Relaxed structures from a DFT study of Ag on Zn's site next to a vacancy of Zn in ZnO (P63mc)

They can include metastable forms and reference structures, such as a clean host or a free molecule. Learned potentials proposed many of the starting structures, and made any amorphous part.

A periodic cell (AgO150Zn148, net moment 1 μB), relaxed in HSE06:
299
Lattice="16.2469 0 0 -8.1234 14.0702 0 0 0 15.663" pbc="T T T"
Zn 6.508 1.892 0.002
Zn 12.988 1.892 0.002
Zn 9.748 7.537 0.008
Zn -1.627 10.326 0.004
Zn 4.875 10.326 0.004
Zn -4.891 10.386 0.035
Zn 8.14 10.386 0.035
Zn -3.213 13.17 0.013
Zn 6.461 13.171 0.014
Ag -6.5 13.607 0.448
O -0.076 1.851 1.895
O 3.324 1.851 1.895
O 6.516 1.858 1.983
O 9.748 1.873 1.982
O 12.979 1.858 1.983
O -1.61 4.668 1.978
O 1.624 4.669 1.966
O 4.858 4.668 1.978
O 8.119 4.68 1.984
O 11.376 4.68 1.983
O -3.23 7.46 1.981
O 0.008 7.489 1.98
O 3.241 7.489 1.98
O 6.478 7.46 1.981
O 9.748 7.487 1.991
O -4.82 10.215 2.007
O 8.068 10.215 2.007
O -1.605 10.3 1.991
O 1.624 10.309 1.982
O 4.853 10.3 1.991
O -6.5 12.59 2.046
O -3.213 13.099 2.001
O 0.013 13.125 1.981
O 3.235 13.125 1.981
O 6.462 13.099 2.001
Zn 4.846 0.929 2.581
Zn 8.129 0.93 2.605
Zn 11.366 0.93 2.605
Zn 14.649 0.929 2.581
Zn 0.028 3.652 2.555
Zn 3.22 3.652 2.556
Zn 6.485 3.735 2.591
Zn 9.748 3.748 2.601
Zn 13.01 3.735 2.591
Zn -1.604 6.529 2.601
Zn 1.624 6.532 2.596
Zn 4.852 6.529 2.601
Zn 8.119 6.555 2.605
Zn 11.376 6.555 2.605
Zn -3.199 9.317 2.621
Zn 6.447 9.317 2.621
Zn 0.014 9.358 2.611
Zn 3.235 9.358 2.611
Zn 9.748 9.372 2.607
Zn -4.742 12.077 2.649
Zn 7.99 12.076 2.649
Zn -1.586 12.173 2.618
Zn 1.624 12.18 2.611
Zn 4.835 12.173 2.618
O 4.891 0.915 4.588
O 8.132 0.922 4.595
O 11.363 0.922 4.595
O 14.604 0.915 4.588
O 0 3.735 4.567
O 3.248 3.735 4.567
O 6.498 3.741 4.586
O 9.748 3.746 4.591
O 12.997 3.741 4.586
O -1.618 6.556 4.591
O 1.624 6.551 4.587
O 4.867 6.556 4.591
O 8.121 6.56 4.596
O 11.375 6.56 4.596
O -3.229 9.355 4.61
O 0.006 9.367 4.599
O 3.243 9.367 4.599
O 6.477 9.355 4.61
O 9.748 9.37 4.604
O -4.843 12.153 4.62
O -1.611 12.175 4.604
O 1.624 12.18 4.599
O 4.859 12.175 4.604
O 8.091 12.153 4.62
O 1.624 0.901 4.874
Zn -0.097 1.908 5.217
Zn 3.345 1.908 5.217
Zn 6.517 1.868 5.204
Zn 9.748 1.873 5.216
Zn 12.979 1.868 5.204
Zn -1.624 4.682 5.193
Zn 1.624 4.674 5.188
Zn 4.873 4.682 5.193
Zn 8.122 4.682 5.21
Zn 11.374 4.682 5.21
Zn -3.242 7.48 5.227
Zn 0.004 7.491 5.214
Zn 3.244 7.491 5.214
Zn 6.491 7.48 5.227
Zn 9.748 7.49 5.222
Zn -4.858 10.261 5.237
Zn -1.613 10.302 5.233
Zn 1.624 10.307 5.226
Zn 4.862 10.302 5.233
Zn 8.107 10.261 5.237
Zn -6.499 12.98 5.216
Zn -3.223 13.12 5.228
Zn 0.008 13.123 5.227
Zn 3.24 13.123 5.227
Zn 6.472 13.12 5.228
O -0.005 1.868 7.194
O 3.254 1.868 7.194
O 6.5 1.874 7.194
O 9.748 1.877 7.203
O 12.995 1.874 7.194
O -1.625 4.686 7.185
O 1.624 4.684 7.18
O 4.874 4.686 7.185
O 8.124 4.692 7.199
O 11.371 4.692 7.199
O -3.251 7.501 7.213
O -0.001 7.5 7.202
O 3.249 7.5 7.202
O 6.499 7.501 7.213
O 9.748 7.506 7.212
O -4.875 10.307 7.218
O -1.626 10.313 7.219
O 1.624 10.315 7.212
O 4.874 10.313 7.219
O 8.124 10.307 7.218
O -6.499 13.116 7.191
O -3.246 13.125 7.209
O 0 13.129 7.212
O 3.248 13.129 7.212
O 6.494 13.125 7.209
Zn 1.624 0.927 7.819
Zn 4.888 0.929 7.828
Zn 8.126 0.938 7.827
Zn 11.37 0.938 7.827
Zn 14.607 0.929 7.828
Zn -0.001 3.759 7.81
Zn 3.249 3.759 7.81
Zn 6.5 3.752 7.815
Zn 9.748 3.754 7.826
Zn 12.995 3.752 7.815
Zn -1.625 6.561 7.824
Zn 1.624 6.561 7.816
Zn 4.873 6.561 7.824
Zn 8.125 6.564 7.834
Zn 11.37 6.564 7.834
Zn -3.248 9.374 7.848
Zn 0.001 9.373 7.835
Zn 3.248 9.373 7.835
Zn 6.497 9.374 7.848
Zn -4.864 12.182 7.833
Zn -1.62 12.188 7.842
Zn 1.624 12.19 7.837
Zn 4.869 12.188 7.842
Zn 8.112 12.182 7.833
Zn 9.748 9.376 7.857
O 1.624 0.943 9.799
O 4.882 0.937 9.807
O 8.126 0.942 9.811
O 11.369 0.942 9.811
O 14.613 0.937 9.807
O -0.004 3.766 9.79
O 3.253 3.766 9.79
O 6.502 3.76 9.801
O 9.748 3.76 9.812
O 12.993 3.76 9.801
O -1.63 6.577 9.809
O 1.624 6.576 9.801
O 4.878 6.577 9.809
O 8.127 6.577 9.82
O 11.369 6.577 9.82
O -3.259 9.394 9.833
O -0.003 9.386 9.819
O 3.251 9.386 9.819
O 6.508 9.394 9.833
O 9.748 9.4 9.843
O -4.873 12.202 9.812
O -1.628 12.201 9.826
O 1.624 12.198 9.822
O 4.877 12.201 9.826
O 8.122 12.202 9.812
Zn -0.011 1.889 10.401
Zn 3.26 1.889 10.401
Zn 6.505 1.886 10.431
Zn 9.748 1.884 10.438
Zn 12.99 1.886 10.431
Zn -1.632 4.7 10.426
Zn 1.624 4.7 10.417
Zn 4.881 4.7 10.427
Zn 8.124 4.699 10.439
Zn 11.371 4.699 10.439
Zn -3.253 7.514 10.447
Zn -0.001 7.508 10.436
Zn 3.25 7.508 10.436
Zn 6.501 7.514 10.447
Zn -1.625 10.323 10.45
Zn 1.624 10.321 10.444
Zn 4.874 10.323 10.45
Zn -6.499 13.13 10.43
Zn 0 13.139 10.443
Zn 3.249 13.139 10.443
Zn 9.748 7.518 10.453
Zn -4.875 10.339 10.478
Zn 8.124 10.339 10.478
Zn -3.254 13.134 10.456
Zn 6.503 13.134 10.456
O -0.019 1.904 12.379
O 3.268 1.904 12.379
O 6.508 1.894 12.412
O 9.748 1.89 12.422
O 12.988 1.894 12.412
O -1.638 4.712 12.407
O 1.624 4.707 12.396
O 4.886 4.712 12.408
O 8.126 4.71 12.424
O 11.369 4.71 12.424
O -3.257 7.532 12.432
O -0.003 7.514 12.42
O 3.251 7.514 12.42
O 6.505 7.532 12.432
O 9.748 7.539 12.439
O -1.627 10.33 12.433
O 1.624 10.325 12.428
O 4.876 10.33 12.434
O -6.499 13.15 12.409
O -3.266 13.139 12.441
O -0.003 13.142 12.428
O 3.252 13.142 12.428
O 6.514 13.139 12.441
O -4.88 10.373 12.467
O 8.129 10.373 12.468
Zn 1.624 0.968 12.924
Zn 4.881 0.957 13.03
Zn 8.124 0.95 13.049
Zn 11.371 0.95 13.049
Zn 14.615 0.957 13.03
Zn -0.006 3.778 13.016
Zn 3.254 3.778 13.016
Zn 6.502 3.767 13.048
Zn 12.993 3.767 13.048
Zn -1.632 6.583 13.047
Zn 1.624 6.578 13.043
Zn 4.881 6.583 13.047
Zn 1.624 12.202 13.048
Zn 9.748 3.766 13.05
Zn 8.127 6.585 13.056
Zn 11.369 6.585 13.056
Zn -3.259 9.407 13.067
Zn -0.003 9.388 13.052
Zn 3.251 9.388 13.052
Zn 6.507 9.407 13.067
Zn 9.748 9.411 13.079
Zn -4.902 12.247 13.133
Zn -1.63 12.207 13.054
Zn 4.879 12.207 13.054
Zn 8.151 12.248 13.133
O 1.624 1.083 14.88
O 8.128 0.946 15.032
O 11.367 0.946 15.032
O 4.898 0.955 15.003
O 14.598 0.955 15.003
O -0.007 3.802 14.991
O 3.256 3.801 14.991
O 6.503 3.767 15.032
O 9.748 3.766 15.035
O 12.993 3.767 15.032
O -1.635 6.589 15.031
O 1.624 6.583 15.026
O 4.884 6.589 15.031
O 8.129 6.587 15.04
O 11.366 6.587 15.04
O -3.271 9.419 15.05
O -0.004 9.388 15.037
O 3.252 9.388 15.037
O -1.617 12.202 15.04
O 1.624 12.196 15.032
O 4.866 12.202 15.04
O 6.519 9.419 15.05
O 9.748 9.425 15.063
O -4.89 12.296 15.126
O 8.139 12.296 15.126
Zn -0.054 1.946 15.645
Zn 3.302 1.946 15.645
Zn 1.624 4.704 15.646
Zn 9.748 1.89 15.66
Zn -1.631 4.712 15.661
Zn 4.88 4.712 15.661
Zn 8.125 4.708 15.661
Zn 11.371 4.708 15.661
Zn -3.258 7.532 15.66
Zn -0.002 7.51 15.657
Zn 3.251 7.51 15.657
Zn 6.506 7.532 15.66
Zn 1.624 10.321 15.659
Zn 0.008 13.142 15.658
Zn 3.24 13.142 15.658

A periodic cell (AgO150Zn148, charge -1), relaxed in HSE06:
299
Lattice="16.2469 0 0 -8.1234 14.0702 0 0 0 15.663" pbc="T T T"
Zn 6.501 1.89 0.003
Zn 9.748 1.889 0.003
Zn 12.995 1.89 0.003
Zn 8.122 4.708 0.003
Zn 11.373 4.708 0.003
Zn -3.257 7.534 0.003
Zn -0.002 7.508 0
Zn 3.251 7.508 0
Zn 6.506 7.534 0.003
Zn 9.748 7.54 0.013
Zn -1.628 10.327 0.01
Zn 1.624 10.321 0.002
Zn 4.877 10.327 0.01
Zn -4.893 10.395 0.04
Zn 8.141 10.395 0.04
Zn 0.007 13.143 0.001
Zn 3.242 13.143 0.001
Zn -3.216 13.176 0.008
Zn 6.464 13.176 0.009
Ag -6.5 13.598 0.412
O -0.107 1.87 1.847
O 3.355 1.87 1.847
O 6.518 1.858 1.98
O 9.748 1.872 1.986
O 12.977 1.858 1.98
O -1.61 4.67 1.975
O 1.624 4.666 1.956
O 4.859 4.67 1.975
O 8.119 4.681 1.986
O 11.376 4.681 1.986
O -3.229 7.462 1.985
O 0.008 7.489 1.984
O 3.24 7.489 1.984
O 6.477 7.462 1.985
O 9.748 7.488 1.994
O -4.816 10.216 2.008
O 8.065 10.216 2.008
O -1.604 10.302 1.995
O 1.624 10.31 1.988
O 4.853 10.302 1.995
O -6.499 12.536 1.975
O -3.219 13.101 1.993
O 0.012 13.124 1.986
O 3.236 13.124 1.986
O 6.467 13.101 1.993
Zn 4.833 0.934 2.594
Zn 8.125 0.932 2.612
Zn 11.37 0.932 2.612
Zn 14.662 0.934 2.594
Zn 0.032 3.64 2.567
Zn 3.216 3.639 2.567
Zn 6.48 3.733 2.593
Zn 9.748 3.748 2.606
Zn 13.015 3.733 2.593
Zn -1.604 6.525 2.608
Zn 1.624 6.521 2.601
Zn 4.852 6.525 2.608
Zn 8.119 6.557 2.61
Zn 11.377 6.557 2.61
Zn -3.201 9.32 2.63
Zn 6.449 9.32 2.63
Zn 0.013 9.358 2.617
Zn 3.236 9.357 2.617
Zn 9.748 9.379 2.61
Zn -1.596 12.178 2.622
Zn 1.624 12.182 2.617
Zn 4.844 12.178 2.622
Zn -4.754 12.089 2.658
Zn 8.002 12.089 2.659
O 4.893 0.921 4.585
O 8.131 0.926 4.599
O 11.364 0.926 4.599
O 14.602 0.921 4.585
O -0.006 3.732 4.563
O 3.254 3.732 4.563
O 6.503 3.744 4.586
O 9.748 3.747 4.594
O 12.993 3.744 4.586
O 1.624 6.546 4.589
O -1.62 6.552 4.596
O 4.869 6.552 4.596
O 8.122 6.559 4.6
O 11.374 6.559 4.6
O -3.232 9.355 4.616
O 0.005 9.366 4.604
O 3.244 9.366 4.604
O 6.48 9.355 4.616
O 9.748 9.365 4.604
O -4.849 12.149 4.617
O 8.098 12.149 4.617
O -1.615 12.178 4.607
O 1.624 12.182 4.603
O 4.863 12.178 4.607
O 1.624 0.9 4.911
Zn 0.012 1.844 5.178
Zn 3.236 1.844 5.178
Zn 6.497 1.867 5.206
Zn 9.748 1.873 5.218
Zn 12.998 1.867 5.206
Zn -1.614 4.665 5.195
Zn 1.624 4.651 5.183
Zn 4.862 4.665 5.195
Zn 8.12 4.681 5.213
Zn 11.376 4.681 5.213
Zn -3.242 7.48 5.23
Zn 0.005 7.485 5.215
Zn 3.244 7.485 5.215
Zn 6.49 7.48 5.23
Zn 9.748 7.492 5.225
Zn -4.868 10.279 5.238
Zn -1.618 10.306 5.234
Zn 1.624 10.308 5.228
Zn 4.867 10.306 5.234
Zn 8.116 10.279 5.239
Zn -6.499 13.107 5.191
Zn -3.245 13.131 5.223
Zn 0.002 13.126 5.227
Zn 3.246 13.126 5.227
Zn 6.493 13.131 5.223
O -0.041 1.888 7.22
O 3.289 1.888 7.22
O 6.513 1.874 7.197
O 9.748 1.878 7.206
O 12.982 1.874 7.197
O -1.633 4.696 7.188
O 1.624 4.691 7.179
O 4.881 4.696 7.188
O 8.126 4.692 7.203
O 11.369 4.692 7.203
O -3.251 7.499 7.217
O -0.001 7.503 7.203
O 3.249 7.503 7.203
O 6.499 7.499 7.217
O 9.748 7.503 7.216
O -4.869 10.293 7.222
O -1.623 10.311 7.221
O 1.624 10.314 7.215
O 4.871 10.311 7.221
O 8.118 10.293 7.222
O -6.499 13.068 7.229
O -3.24 13.12 7.209
O 0.003 13.127 7.214
O 3.245 13.127 7.214
O 6.488 13.12 7.209
Zn 1.624 0.924 7.684
Zn 4.884 0.933 7.817
Zn 8.127 0.936 7.827
Zn 11.369 0.936 7.827
Zn 14.611 0.933 7.817
Zn -0.003 3.752 7.799
Zn 3.251 3.752 7.799
Zn 6.497 3.75 7.812
Zn 9.748 3.753 7.827
Zn 12.998 3.75 7.812
Zn -1.624 6.561 7.824
Zn 1.624 6.558 7.812
Zn 4.872 6.561 7.824
Zn 8.124 6.564 7.836
Zn 11.371 6.564 7.836
Zn -3.246 9.372 7.849
Zn 0.001 9.373 7.837
Zn 3.247 9.373 7.837
Zn 6.494 9.372 7.849
Zn -4.868 12.179 7.827
Zn -1.622 12.189 7.839
Zn 1.624 12.189 7.839
Zn 4.871 12.189 7.839
Zn 8.116 12.179 7.827
Zn 9.748 9.378 7.854
O 1.624 0.941 9.744
O 4.893 0.932 9.808
O 8.13 0.94 9.813
O 11.365 0.94 9.813
O 14.602 0.932 9.808
O -0.007 3.777 9.79
O 3.255 3.777 9.79
O 6.506 3.761 9.801
O 9.748 3.759 9.815
O 12.989 3.761 9.801
O -1.631 6.581 9.812
O 1.624 6.583 9.8
O 4.879 6.581 9.812
O 8.127 6.576 9.825
O 11.369 6.576 9.825
O -3.256 9.39 9.837
O -0.001 9.386 9.823
O 3.25 9.386 9.823
O 6.504 9.39 9.837
O 9.748 9.395 9.844
O -4.864 12.192 9.817
O -1.621 12.196 9.826
O 1.624 12.196 9.825
O 4.87 12.196 9.826
O 8.112 12.192 9.817
Zn 0.001 1.881 10.352
Zn 3.247 1.881 10.352
Zn 6.505 1.886 10.425
Zn 9.748 1.884 10.441
Zn 12.99 1.886 10.425
Zn -1.632 4.699 10.421
Zn 1.624 4.701 10.404
Zn 4.881 4.699 10.421
Zn 8.124 4.698 10.441
Zn 11.371 4.698 10.441
Zn -3.252 7.513 10.45
Zn -0.001 7.507 10.438
Zn 3.249 7.507 10.438
Zn 6.501 7.513 10.45
Zn 1.624 10.32 10.447
Zn -6.499 13.144 10.382
Zn -3.252 13.133 10.446
Zn 0 13.139 10.444
Zn 3.249 13.139 10.444
Zn 6.501 13.133 10.446
Zn 9.748 7.517 10.456
Zn -4.876 10.337 10.475
Zn -1.626 10.322 10.451
Zn 4.874 10.322 10.451
Zn 8.124 10.337 10.476
O -0.02 1.904 12.347
O 3.268 1.904 12.347
O 6.513 1.896 12.408
O 9.748 1.89 12.426
O 12.982 1.896 12.408
O -1.643 4.715 12.404
O 1.624 4.713 12.386
O 4.892 4.715 12.404
O 8.128 4.711 12.427
O 11.367 4.711 12.427
O -3.257 7.531 12.436
O -0.003 7.515 12.423
O 3.251 7.515 12.423
O 6.506 7.531 12.436
O 9.748 7.537 12.443
O -1.627 10.329 12.437
O 1.624 10.324 12.433
O 4.875 10.329 12.437
O -6.499 13.149 12.38
O -3.26 13.136 12.433
O -0.002 13.142 12.43
O 3.25 13.142 12.431
O 6.509 13.136 12.433
O -4.88 10.367 12.467
O 8.128 10.367 12.467
Zn 1.624 0.969 12.891
Zn 4.877 0.958 13.004
Zn 14.618 0.958 13.004
Zn -0.005 3.774 12.991
Zn 3.253 3.774 12.991
Zn 6.501 3.766 13.048
Zn 12.994 3.766 13.048
Zn 1.624 6.575 13.044
Zn 8.123 0.95 13.052
Zn 11.372 0.95 13.052
Zn 9.748 3.765 13.054
Zn -1.632 6.582 13.05
Zn 4.88 6.582 13.05
Zn 8.126 6.585 13.06
Zn 11.369 6.585 13.06
Zn -3.26 9.408 13.071
Zn -0.003 9.387 13.057
Zn 3.251 9.387 13.057
Zn 6.508 9.408 13.071
Zn 9.748 9.411 13.082
Zn -1.631 12.207 13.056
Zn 1.624 12.202 13.053
Zn 4.88 12.207 13.056
Zn -4.905 12.25 13.11
Zn 8.154 12.25 13.11
O 1.624 1.086 14.851
O 8.129 0.946 15.034
O 11.366 0.946 15.034
O 4.904 0.953 14.977
O 14.592 0.953 14.978
O -0.008 3.81 14.965
O 3.256 3.809 14.965
O 6.502 3.768 15.031
O 9.748 3.766 15.038
O 12.993 3.768 15.031
O -1.636 6.59 15.032
O 1.624 6.585 15.026
O 4.884 6.59 15.033
O 8.129 6.588 15.044
O 11.366 6.588 15.044
O -0.004 9.388 15.042
O 3.253 9.388 15.042
O -1.616 12.202 15.041
O 1.624 12.196 15.037
O 4.864 12.202 15.041
O -3.271 9.42 15.053
O 6.52 9.42 15.053
O 9.748 9.427 15.066
O -4.885 12.295 15.103
O 8.134 12.295 15.103
Zn -0.056 1.949 15.61
Zn 3.304 1.948 15.61
Zn 1.624 4.698 15.641
Zn -1.625 4.708 15.661
Zn 4.874 4.708 15.661

A periodic cell (AgO150Zn148, charge -2, net moment 1 μB), relaxed in HSE06:
299
Lattice="16.2469 0 0 -8.1234 14.0702 0 0 0 15.663" pbc="T T T"
Zn 6.483 1.876 0.008
Zn 9.748 1.881 0.007
Zn 13.012 1.876 0.008
Zn -1.624 4.702 0.008
Zn 4.873 4.702 0.008
Zn 8.12 4.693 0.009
Zn 11.375 4.693 0.009
Zn -3.256 7.517 0.007
Zn -0.004 7.507 0.002
Zn 3.252 7.507 0.002
Zn 6.504 7.517 0.007
Zn 9.748 7.523 0.015
Zn -1.636 10.328 0.005
Zn 1.624 10.322 0.004
Zn 4.884 10.328 0.005
Zn -4.886 10.371 0.018
Zn 8.134 10.371 0.019
Zn 0.002 13.142 0.004
Zn 3.246 13.142 0.004
Ag -6.5 13.568 0.395
O -0.164 1.944 1.862
O 3.412 1.944 1.862
O 6.531 1.861 1.984
O 9.748 1.872 1.99
O 12.965 1.861 1.984
O -1.63 4.703 1.984
O 1.624 4.695 1.962
O 4.879 4.703 1.984
O 8.122 4.681 1.992
O 11.373 4.681 1.992
O -3.238 7.473 1.99
O 0.005 7.503 1.988
O 3.244 7.503 1.988
O 6.487 7.473 1.99
O 9.748 7.488 1.999
O -4.827 10.227 1.996
O 8.075 10.227 1.996
O -1.608 10.306 1.994
O 1.624 10.314 1.991
O 4.857 10.306 1.994
O -3.216 13.105 1.991
O 0.014 13.125 1.991
O 3.234 13.125 1.991
O 6.465 13.105 1.991
O -6.499 12.706 2.172
Zn 4.832 0.932 2.587
Zn 8.126 0.931 2.615
Zn 11.369 0.931 2.615
Zn 14.663 0.932 2.587
Zn 0.023 3.686 2.576
Zn 3.226 3.686 2.576
Zn 6.477 3.732 2.593
Zn 9.748 3.746 2.61
Zn 13.018 3.732 2.593
Zn -1.611 6.549 2.614
Zn 1.624 6.544 2.604
Zn 4.859 6.549 2.614
Zn 8.12 6.557 2.611
Zn 11.375 6.557 2.611
Zn -3.215 9.337 2.622
Zn 6.463 9.337 2.622
Zn 0.008 9.37 2.617
Zn 3.24 9.37 2.617
Zn 9.748 9.39 2.604
Zn -1.605 12.185 2.617
Zn 1.624 12.185 2.62
Zn 4.853 12.186 2.617
Zn -4.775 12.107 2.66
Zn 8.023 12.107 2.66
O 4.898 0.924 4.587
O 8.134 0.928 4.604
O 11.362 0.928 4.604
O 14.598 0.924 4.587
O 6.503 3.747 4.59
O 9.748 3.747 4.6
O 12.992 3.747 4.59
O -0.007 3.752 4.577
O 3.255 3.752 4.577
O -1.621 6.562 4.603
O 1.624 6.56 4.594
O 4.869 6.562 4.603
O 8.121 6.558 4.603
O 11.374 6.558 4.603
O -3.232 9.355 4.612
O 0.005 9.372 4.606
O 3.244 9.372 4.606
O 6.48 9.355 4.612
O 9.748 9.362 4.603
O -4.83 12.144 4.644
O 8.078 12.144 4.644
O -1.609 12.18 4.606
O 1.624 12.183 4.607
O 4.858 12.18 4.606
O 1.624 0.912 4.973
Zn -6.499 13.102 5.142
Zn 0.003 1.857 5.166
Zn 3.245 1.857 5.166
Zn 6.498 1.869 5.205
Zn 9.748 1.873 5.224
Zn 12.997 1.869 5.205
Zn -1.619 4.674 5.2
Zn 1.624 4.664 5.191
Zn 4.867 4.674 5.2
Zn 8.12 4.681 5.216
Zn 11.376 4.681 5.216
Zn -3.245 7.485 5.23
Zn 0.004 7.493 5.22
Zn 3.245 7.493 5.22
Zn 6.494 7.485 5.23
Zn 9.748 7.493 5.222
Zn -4.868 10.28 5.238
Zn -1.622 10.31 5.23
Zn 1.624 10.311 5.231
Zn 4.87 10.31 5.23
Zn 8.117 10.28 5.238
Zn -3.24 13.134 5.225
Zn 0.002 13.127 5.228
Zn 3.246 13.127 5.228
Zn 6.489 13.134 5.225
O -0.051 1.897 7.214
O 3.299 1.897 7.214
O 6.518 1.876 7.197
O 9.748 1.877 7.212
O 12.977 1.876 7.197
O -1.637 4.7 7.193
O 1.624 4.699 7.185
O 4.885 4.7 7.193
O 8.127 4.689 7.206
O 11.368 4.689 7.206
O -3.251 7.497 7.217
O -0.001 7.506 7.209
O 3.249 7.506 7.209
O 6.499 7.497 7.217
O 9.748 7.495 7.213
O -4.867 10.285 7.222
O -1.621 10.31 7.218
O 1.624 10.315 7.218
O 4.869 10.31 7.218
O 8.116 10.285 7.223
O -6.499 13.061 7.208
O -3.233 13.122 7.213
O 0.005 13.127 7.216
O 3.243 13.127 7.216
O 6.482 13.122 7.213
Zn 1.624 0.921 7.634
Zn 4.884 0.935 7.812
Zn 8.126 0.935 7.832
Zn 11.37 0.935 7.832
Zn 14.611 0.935 7.812
Zn 6.497 3.748 7.817
Zn 12.999 3.748 7.817
Zn -0.003 3.754 7.799
Zn 3.252 3.754 7.799
Zn 9.748 3.751 7.833
Zn -1.624 6.562 7.829
Zn 1.624 6.561 7.821
Zn 4.872 6.562 7.829
Zn 8.124 6.561 7.837
Zn 11.371 6.561 7.837
Zn -3.244 9.371 7.847
Zn 0.001 9.375 7.841
Zn 3.248 9.375 7.841
Zn 6.492 9.371 7.847
Zn 9.748 9.373 7.846
Zn -4.872 12.181 7.81
Zn -1.621 12.188 7.839
Zn 1.624 12.19 7.844
Zn 4.87 12.188 7.839
Zn 8.12 12.181 7.81
O 1.624 0.938 9.71
O 4.895 0.932 9.799
O 8.129 0.938 9.818
O 11.366 0.938 9.818
O 14.6 0.932 9.799
O -0.005 3.777 9.787
O 3.254 3.777 9.787
O 6.505 3.757 9.805
O 9.748 3.755 9.82
O 12.99 3.757 9.805
O -1.629 6.576 9.815
O 1.624 6.582 9.807
O 4.877 6.576 9.815
O 8.125 6.569 9.825
O 11.37 6.569 9.825
O -3.249 9.382 9.831
O 0 9.384 9.826
O 3.249 9.384 9.826
O 6.498 9.382 9.831
O 9.748 9.38 9.83
O -4.864 12.187 9.801
O -1.618 12.191 9.823
O 1.624 12.194 9.829
O 4.866 12.191 9.823
O 8.113 12.187 9.801
Zn 0.009 1.873 10.342
Zn 3.239 1.873 10.342
Zn 6.499 1.88 10.433
Zn 9.748 1.878 10.448
Zn 12.996 1.88 10.433
Zn -1.628 4.692 10.427
Zn 1.624 4.695 10.411
Zn 4.877 4.692 10.427
Zn 8.122 4.692 10.447
Zn 11.374 4.692 10.447
Zn -0.001 7.505 10.445
Zn 3.25 7.505 10.445
Zn -6.499 13.148 10.373
Zn -3.256 13.131 10.434
Zn 6.504 13.131 10.434
Zn -3.252 7.508 10.453
Zn 6.501 7.508 10.453
Zn 9.748 7.51 10.457
Zn -4.877 10.331 10.457
Zn -1.627 10.321 10.456
Zn 1.624 10.319 10.454
Zn 4.876 10.321 10.456
Zn 8.126 10.331 10.457
Zn -0.003 13.135 10.451
Zn 3.251 13.135 10.451
O -0.024 1.902 12.327
O 3.273 1.902 12.327
O 6.51 1.889 12.412
O 9.748 1.882 12.431
O 12.985 1.889 12.413
O -1.641 4.708 12.406
O 1.624 4.708 12.389
O 4.889 4.708 12.406
O 8.126 4.7 12.431
O 11.369 4.7 12.431
O -3.255 7.518 12.435
O -0.002 7.512 12.428
O 3.251 7.512 12.428
O 6.504 7.518 12.435
O 9.748 7.517 12.44
O -4.88 10.338 12.436
O -1.627 10.325 12.438
O 1.624 10.322 12.437
O 4.875 10.325 12.438
O 8.129 10.338 12.436
O -6.499 13.148 12.362
O -3.254 13.135 12.411
O -0.002 13.137 12.433
O 3.25 13.137 12.433
O 6.502 13.135 12.411
Zn 1.624 0.968 12.919
Zn 4.863 0.949 13.012
Zn 14.632 0.949 13.012
Zn -0.001 3.756 13.005
Zn 3.25 3.756 13.005
Zn 8.118 0.945 13.059
Zn 11.377 0.945 13.059
Zn 6.495 3.757 13.056
Zn 9.748 3.757 13.059
Zn 13 3.757 13.056
Zn -1.629 6.572 13.056
Zn 1.624 6.567 13.052
Zn 4.878 6.572 13.056
Zn 8.125 6.575 13.064
Zn 11.371 6.575 13.064
Zn -3.264 9.4 13.069
Zn -0.005 9.386 13.063
Zn 3.254 9.386 13.063
Zn 6.512 9.4 13.069
Zn 9.748 9.402 13.074
Zn -4.904 12.232 13.093
Zn -1.641 12.207 13.062
Zn 1.624 12.201 13.06
Zn 4.89 12.207 13.062
Zn 8.153 12.232 13.092
O 1.624 1.186 14.836
O 4.894 0.945 14.981
O 8.127 0.945 15.039
O 11.368 0.945 15.039
O 14.601 0.945 14.981
O -0.015 3.826 14.971
O 3.263 3.826 14.971
O 6.502 3.759 15.037
O 9.748 3.758 15.042
O 12.994 3.759 15.037
O -1.633 6.585 15.036
O 1.624 6.59 15.031
O 4.881 6.585 15.036
O 8.128 6.57 15.047
O 11.368 6.57 15.047
O -3.253 9.385 15.047
O -0.002 9.388 15.045
O 3.251 9.388 15.045
O 6.501 9.385 15.047
O -4.818 12.2 15.037
O -1.607 12.2 15.042
O 1.624 12.197 15.042
O 4.855 12.2 15.042
O 8.066 12.2 15.037
O 9.748 9.39 15.054
Zn -0.023 1.939 15.631
Zn 3.271 1.939 15.631
Zn 1.624 4.692 15.641
Zn -3.25 13.156 15.661
Zn 6.498 13.156 15.661
